We ran PET-OMAD-S (machine-learned potential) on AlZr<sub>6</sub>Sn [P-6m2] and found that its formation enthalpy is -0.36 eV/atom.